Simulation summary

Q: What does r2SCAN+SOC give for Ba2MnCrO6 [C2/m]?
A: The orbital moments (spins along b, Mn) is -0.008 μB, the orbital moments (spins along b, Cr) is -0.030 μB, the orbital moments (spins along [−0.78 0 1], Mn) is -0.011 μB and the orbital moments (spins along [−0.78 0 1], Cr) is -0.022 μB.

Q: What does HSE06+SOC give for free carriers (electrons) in half-Heusler FeTiTe?
A: The highest power factor over relaxation time (300 K) is 44 ×10¹⁰ W/(m K² s), the highest power factor over relaxation time (600 K) is 73 ×10¹⁰ W/(m K² s) and the highest power factor over relaxation time (900 K) is 88 ×10¹⁰ W/(m K² s).

Q: What does r2SCAN meta-GGA give for Sc3PtGa2Al3 [P-62m]?
A: The field gradient Vzz (Pt) is -5.52 ×10²¹ V/m² and the field gradient's asymmetry (Pt) is 0.00.

Q: What does r2SCAN meta-GGA give for FeNiPt2 [P4/mmm, #123]?
A: The field gradient Vzz (Ni) is -0.42 ×10²¹ V/m², the quadrupole coupling size (Ni) is 1.65 MHz and the highest NQR line (Ni) is 0.826 MHz.

Task: estimate the HSE06 hybrid DFT result for YPu4O10 [I4/m, #87].
Answer: calculated band gap 0.9 eV

Q: What does r2SCAN+rVV10 give for KTlHgCl4 [P2_1/m, #11]?
A: The field gradient Vzz (Hg) is 11.8 ×10²¹ V/m², the field gradient's asymmetry (Hg) is 0.55, the quadrupole coupling size (Hg) is 110 MHz and the highest NQR line (Hg) is 57.7 MHz.

Task: estimate the r2SCAN+SOC result for Fe2Rh3Pd [P4/mmm, #123].
Answer: orbital moments (spins along c, Fe) 0.059 μB and orbital moments (spins along a, Fe) 0.057 μB

Task: estimate the r2SCAN+rVV10 with HSE06 band edges result for Al_i in ordered In0.5Al0.5Sb [I-42d, #122].
Answer: transition level above valence band (+1/-1) 1.13 eV and transition level below conduction band (+1/-1) 0.20 eV

Task: estimate the PBE0 result for the Sr_La–Mg_Al pair in rhombohedral LaAlO3 [R-3c, #167] (remark: the host may rearrange around Mg_Al–Sr_La(+1); a level of Mg_Al–Sr_La may be missing).
Answer: binding energy (positive if they attract) (Mg_Al(+1) + Sr_La(0) → Mg_Al–Sr_La(+1)) 0.46 eV

Task: estimate the r2SCAN with HSE06 band edges result for Al_Si in γ-Ca2SiO4 [Pnma, #62] (under the most favorable growth conditions for the defect) (remark: further charges may be stable).
Answer: formation energy with Fermi level in mid gap 0.07 eV

Q: What does r2SCAN meta-GGA give for neutral V_Mg in clinopyroxene CaMgSi2O6 (Mg-rich regime)?
A: The unrelaxed formation energy is 11.64 eV.

Task: estimate the r2SCAN with HSE06 band edges result for Al on Si's site in BaGeSi3O9 [P-6c2] (in the growth that favours it most) (remark: further charges may be stable).
Answer: formation energy with Fermi level at valence band top (charge +1) 2.71 eV

Q: What does HSE06 hybrid DFT give for free carriers (electrons) in orthorhombic Ru2Ge3?
A: The Seebeck coefficient at 900 K (doping 1e+19 per cm³) is -556 μV/K, the Seebeck coefficient at 900 K (doping 1e+20 per cm³) is -388 μV/K and the Seebeck coefficient at 900 K (doping 1e+21 per cm³) is -197 μV/K.

Q: What does r2SCAN+rVV10 give for Ag2HgSnTe2S2 [Fmm2, #42]?
A: The field gradient's asymmetry (Sn) is 0.34.

Task: estimate the r2SCAN meta-GGA result for ScPt2ZnGa2 [P-3m1, #164].
Answer: field gradient Vzz (Pt) 22.3 ×10²¹ V/m² and field gradient's asymmetry (Pt) 0.00

Q: What does GW (G₀W₀@HSE06) give for Cu2HgSnTeS3 [Cm]?
A: The calculated band gap is 0.7 eV.